Calculated properties

NiV2O4(SeO3)2 (space group P-1) by r2SCAN+U => incompressibility 70 GPa